Simulation summary

| Crystal | Symmetry | Method | Remark | Result |
|---|---|---|---|---|
| Co-Au-Sn compound CoAu2Sn4 | C2/m, monoclinic | r²SCAN | metallic, and in good metals electrons carry most of the heat | Pugh ratio (K/G) 2.45; longitudinal elastic wave velocity (v_l) 3.51 km s⁻¹; transverse sound velocity 1.80 km s⁻¹; average sound velocity 2.02 km s⁻¹; Debye temperature T_D 216 K; minimum lattice thermal conductivity κ_min 0.51 W/m-K |
| Cs2CuVSe4 | Fddd | r2SCAN+rVV10 | - | occupation n_4p per Se atom 4.8; centroid of the occupied Se 4p PDOS (E_VBM = 0) -2.30 eV |